Calculated properties

According to HSE06, Ba3Ho2WO9 (space group P-3m1) (remark: 4f levels left out) has a calculated minimum vertical gap between the valence and conduction bands of 3.94 eV, a calculated energy gap including spin-orbit interaction of 3.78 eV and a calculated E_g^dir (with SOC) of 3.85 eV.
According to r²SCAN shifted to the HSE06 gap, Ca11AlP9 (space group Iba2) has a calculated absorption onset relative to the band gap of 0.24 eV, an energy at which direct absorption first reaches 10 per micrometre of 2.62 eV, an absorption coefficient at 589 nm from direct transitions of 0.00 per μm and an ideal solar conversion efficiency of a 0.5 micron thick PV cell without phonon-assisted absorption of 12.3 %.
At the r²SCAN with spin–orbit coupling level, BaCuTiSe3 (space group Cmcm) shows a μ₀M_spin of 0.08 T.
According to r2SCAN, Hf6PdGe2 (space group P-62m) has a ħω_p (intraband, unscreened) of 3.44 eV, a lowest bare plasma energy over all polarisations of 2.06 eV, a first (lowest) plasmon energy of 16.58 eV, a −Re(ε)/Im(ε) at a wavelength of 633 nm of 0.05, an α_s (opaque sample) of 44 % and a daylight transmittance of a 10 nm film of 23 %.